Computed values

compound, symmetry, system, functional, remark, result, experimental value
La5SiTe4, I4/m, "(100) surface, 10.0 Å film", r2SCAN+SOC, doubtful, N(E) within ~0.2 eV of E_F 0.498 states/eV per atom, -
wurtsalt ZnZrN2, -, "(11-20) surface, 4.9 Å thick film", r2SCAN+rVV10, -, E_vac − E_CBM 2.3 eV, -
BaPb2Zr3O9, "C2, monoclinic", -, LAK, doubtful: it includes the strain energy of another functional's geometry, enthalpy of mixing ΔH_mix from the Amm2 end members PbZrO3 and BaZrO3 3.615 meV/atom, -
USb, "Pm-3m, cubic", "(110) surface, 10.4 Å thick film", DFT (PBEsol), -, vacuum work function 3.9 eV, -
U2Ir2In, "P4/mbm, tetragonal", "(100) surface, 11.4 Å thick film", HSE06 hybrid DFT, -, N(E) within ~0.2 eV of E_F 0.427 states/eV per atom; spin polarisation of the electronic states near the Fermi level 17.89 %; largest local spin magnetic moment μ_spin 2.222 Bohr magnetons, -
CoSe2, "C2/m, monoclinic", "(100) surface, 8.8 Å thick film", DFT-LDA, -, calculated electronic band gap 0.0 eV, "bulk CoSe2 (phase not stated): band gap = 0 eV (a metal, no gap)"
MgIrZn, "I4mm, tetragonal", "(110) surface, 4.4 Å thick film", r2SCAN+SOC, -, N(E) within ~0.2 eV of E_F 0.709 states/eV per atom, -
Co8Ga, "I4/mmm, tetragonal", "zinc atom occupying a cobalt lattice site (Zn_Co) (next to 11 Co and 1 Ga), with 12.5% zinc", DFT (PBEsol), -, N(E) within ~0.4 eV of E_F 1.088 states/eV per atom; spin polarisation of the electronic states near the Fermi level -57.65 %; net μ_spin per cell 9.787 Bohr magnetons; largest local spin magnetic moment μ_spin 1.486 Bohr magnetons, -
BaGa2Ge2, "I4/mmm, tetragonal", "(100) surface, 8.9 Å thick film", r2SCAN meta-GGA, -, N(E) within ~0.2 eV of E_F 0.366 states/eV per atom, -
Ti3Ni2Au3, P-62m, "Hg substituting for Au, 1 in 9", r2SCAN+rVV10, -, N(E) within ~0.4 eV of E_F 0.804 states/eV per atom, -
Os4Sb4Te3S, "P1, triclinic", -, HSE06 hybrid DFT, -, enthalpy of mixing ΔH_mix from the P21/c end members OsSbTe and OsSbS 46.21 meV/atom, -
YTeBr, "Pmmn, orthorhombic", "2D sheet, thickness of 2 layers", mBEEF, -, calculated lowest direct band-gap energy E_dir 2.084 eV, -